DFT results

When hafnium oxydifluoride in P3₁21 is calculated with r2SCAN, the static dielectric constant κ is 9.